Formula	Space group	Theory	Result
rhombohedral Al1 F6 K2 Tl1	R-3, #148	r²SCAN	electron effective mass 1.40 m0
monoclinic Ir1 Lu3 O7	P21/m, #11	r2SCAN shifted to the HSE06 gap	refractive index extrapolated to infinite wavelength 2.41; clamped-ion dielectric permittivity ε(∞) 5.82; real part of the complex refractive index at 589 nm 2.56; birefringence in the long-wavelength limit 0.186; Δn(589 nm) 0.840; absorption threshold for vertical transitions at α = 1 μm⁻¹ 1.84 eV
monoclinic C6H18I4N2Pb	P21/c, #14	r2SCAN+rVV10	2p orbital population per N atom (occupied states) 3.8; occupied N 2p band center relative to the valence band maximum -8.62 eV; 1s orbital population per H atom (occupied states) 0.6; occupied H 1s band center relative to the valence band maximum -6.08 eV; 6s orbital population per Pb atom (occupied states) 2.0; occupied Pb 6s band center relative to the valence band maximum -6.91 eV
monoclinic Li3 Mn1 O6 Rh1	C2, #5	r2SCAN+U	m* of holes at 8° from the normal to (100) 3.2 m0; m*h,b 3.4 m0; mh at 8° to [001] 5.5 m0